Ga (010) (space group Cmce, No. 64), 15.3 Å film; r²SCAN+D3(BJ); work function: 4.79 eV; vs observed: Ga (orthorhombic, Cmce): work function = 4.2 eV
FeB-type TiSi (100) (space group Pnma, No. 62), 6.5 Å film; r²SCAN (remark: doubtful: it includes the strain energy of another functional's geometry); surface formation energy: 2.40 J m⁻²
Cu3Au-type Ir3Sc (111), 11.2 Å film; r²SCAN (remark: doubtful: it includes the strain energy of another functional's geometry); surface formation energy: 2.16 J m⁻²
In2B (001) (space group Pnnm, No. 58), 9.5 Å film; PBE; avg. NN distance rNN: 2.323 Å; slab thickness between the outermost nuclei: 8.034 Å; minimum interatomic distance: 2.299 Å
Co3Fe2Al (space group P-3m1, No. 164); PBEsol; electronic density of states near the Fermi level (within about 0.4 eV): 0.549 states/eV per atom; near-EF spin polarization: -26.70 %; largest atomic spin magnetic moment: 2.712 Bohr magnetons; FeCo–AlCo mixing energy (Pm-3m endmembers as reference): -8.921 meV/atom
Al2CuRh (space group P4/mmm, No. 123), Hg substituting for Al (HgAl), 1 in 16; PBEsol; electronic density of states near the Fermi level (within about 0.4 eV): 0.318 states/eV per atom
Sn3SSe2 (space group P-3m1, No. 164); MACE-MPA-0 (machine-learned potential); formation energy per atom: -0.42 eV/atom
rock-salt CsCl (space group Fm-3m), (001) surface, 10.6 Å film; rVV10; ionization potential: 5.88 eV; vs observed: CsCl (Pm-3m): ionisation energy = 7.71 eV (photoelectric threshold)